Calculated properties

* HfTa2Nb3N6 [P-6m2]: HSE06 cell volume per atom 10.6 A^3/atom